Computed values

crystal; case; method; remark; result
gaseous BCl(NMe2); name: chloro(dimethylamido)boron; ωB97M-V//ωB97X-D3(BJ); -; "B 2p share of the extra electron's orbital in the relaxed anion 40 %; B 2s share of the extra electron's orbital in the relaxed anion 37 %; Cl 3p share of the extra electron's orbital in the relaxed anion 9 %; share of the extra electron's orbital in the relaxed anion that lies outside the free atoms' occupied shells 8 %; root-mean-square radius of the extra electron's orbital in the relaxed anion 1.8 Å"
gaseous BCl2I; name: dichloroiodoborane; ωB97M-V//ωB97X-D3(BJ); -; "B 2p share of the extra electron's orbital in the relaxed anion 38 %; Cl 3p share of the extra electron's orbital in the relaxed anion 18 %; B 2s share of the extra electron's orbital in the relaxed anion 18 %; I 5p share of the extra electron's orbital in the relaxed anion 12 %; share of the extra electron's orbital in the relaxed anion that lies outside the free atoms' occupied shells 14 %; root-mean-square radius of the extra electron's orbital in the relaxed anion 2.0 Å"
gaseous B(SiH3)2; name: bis(silyl)boron; ωB97M-V//ωB97X-D3(BJ); -; "B 2p share of the extra electron's orbital in the relaxed anion 73 %; H 1s share of the extra electron's orbital in the relaxed anion 16 %; share of the extra electron's orbital in the relaxed anion that lies outside the free atoms' occupied shells 8 %; root-mean-square radius of the extra electron's orbital in the relaxed anion 1.8 Å"
gaseous BMe2Br; name: bromodimethylborane; ωB97M-V//ωB97X-D3(BJ); the ion is at best metastable; "B 2p share of the extra electron's orbital in the relaxed anion 51 %; H 1s share of the extra electron's orbital in the relaxed anion 13 %; B 2s share of the extra electron's orbital in the relaxed anion 9 %; Br 4p share of the extra electron's orbital in the relaxed anion 7 %; share of the extra electron's orbital in the relaxed anion that lies outside the free atoms' occupied shells 17 %; root-mean-square radius of the extra electron's orbital in the relaxed anion 2.2 Å"
gaseous BCl2(NHMe); name: dichloro(methylamino)borane; ωB97M-V//ωB97X-D3(BJ); the ion is at best metastable; "B 2p share of the extra electron's orbital in the relaxed anion 36 %; B 2s share of the extra electron's orbital in the relaxed anion 17 %; Cl 3p share of the extra electron's orbital in the relaxed anion 14 %; N 2p share of the extra electron's orbital in the relaxed anion 10 %; share of the extra electron's orbital in the relaxed anion that lies outside the free atoms' occupied shells 20 %; root-mean-square radius of the extra electron's orbital in the relaxed anion 2.2 Å"